Simulation summary

Formula & Symmetry & Theory & Volume per atom [Å³ per atom] \\
\hline
orthorhombic SnGeSi$_4$ & C222$_1$ & PET-OMAD-S (machine-learned potential) & 22.5 \\
monoclinic LiCs₂SbI₅Br & No. 6 & DFT-PBE & 45.8 \\